Calculated properties

amorphous HfO2 between TiN(001) electrodes with 5.2 more O per nm², interstitial Cl (2.3 Å into the amorphous HfO2 from the electrode's outer plane; nearest its centre are Cl at 0.0 Å, Ti at 2.4 Å and Hf at 2.6 Å) in a stack | PBEsol on r2SCAN geometries (remark: atoms' shifts narrowly missed their lab check; one small model of the interface; the stack has a lower, rebuilt form; includes a wider rearrangement of the stack) | initial-state Ti 2p binding-energy shift caused by the defect (one atom 2.4 Å from the defect's centre): 0.17 eV | initial-state Hf 4f binding-energy shift caused by the defect (one atom 2.6 Å from the defect's centre): -0.43 eV | initial-state O 1s binding-energy shift caused by the defect (one atom 3.0 Å from the defect's centre, the 3rd highest in value of 3 sorts there): -0.49 eV | initial-state O 1s binding-energy shift caused by the defect (one atom 3.0 Å from the defect's centre, the 2nd highest in value of 3 sorts there): 0.00 eV | initial-state O 1s binding-energy shift caused by the defect (one atom 3.0 Å from the defect's centre, the highest in value of 3 sorts there): 0.09 eV | initial-state O 1s binding-energy shift caused by the defect (one atom 3.1 Å from the defect's centre, the lower in value of 2 sorts there): -0.50 eV